Computed values

ZB gallium(III) arsenide, tin atom occupying an arsenic lattice site, charge -1, atom: As with 4 Ga at 2.43 to 2.46 Å, 4.1 Å from the defect by DFT (r2SCAN) -> net Bader charge on As in the ground state -0.67 e, As Bader charge variation ΔQ with respect to the perfect lattice 0.00 e
CuAu-I ordered In₀.₅Ga₀.₅As, gallium–arsenic divacancy, In and Ga in alternate (001) planes (the real alloy is mostly random), charge -2, atom: As with 1 Ga at 2.42 Å and 2 In at 2.59 Å, 2.3 Å from the defect by DFT (r2SCAN) (remark: the vacancy's electrons may be shared out unevenly) -> net Bader charge on As in the ground state -0.57 e, As Bader charge variation ΔQ with respect to the perfect lattice 0.12 e